{"compound": "methylated a-SiO₂ slab modeling SiOCH, bearing 2.8 Si-CH₃ groups and 1.4 OH groups per nm²", "system": "reaction C4H10O3P* + H2O → BuPO3H2 + OH* at a full inhibitor layer of butylphosphonic acid (bound by BuPO3H2 + OH* → PC4H10O3* + H2O; 0.7 per nm²), 1.45 nm² cell, gas at 10 Pa", "method": "transition-state theory on r2SCAN+rVV10", "remark": "this method missed its lab check on layers' densities and losses; one patch of a glass that a learned potential made; the adsorbed product is no minimum; the products lie above the transition state; the saddle covers only an earlier part of the step; the slab may have a lower form", "common logarithm of the net per-site reaction rate in s⁻¹ at 150 °C, competition from other reactions ignored": -1.1, "common logarithm of the net per-site reaction rate in s⁻¹ at 250 °C, competition from other reactions ignored": -0.7, "common logarithm of the net per-site reaction rate in s⁻¹ at 350 °C, competition from other reactions ignored": -0.5, "common logarithm of the net per-site reaction rate in s⁻¹ at 450 °C, competition from other reactions ignored": -0.3}